HSE06 on r²SCAN geometries gives an O atom (bonded to 1 In and 2 Ga at 1.82 to 2.29 Å) in melt-quenched amorphous InGaZnO4 (quench rate 3 K/ps) (defect-free, melt-quenched sample 8) (remark: such values missed their lab check; a learned potential made the glass) a ¹⁷O quadrupolar coupling constant C_Q of 4.64 MHz.